tetragonal (P42/nmc) phase of Hf0.5Zr0.5O2 doped with Zn on 3.12% of cation sites, with 1.56% of the O sites vacant for charge compensation, in-plane cell vectors of the polar phase's (001) plane scaled by 0% biaxial strain, own orientation of lowest energy, one special quasi-random Zr16Hf15ZnO63 cell / r²SCAN+rVV10 / average length of bonds to O 2.131 angstrom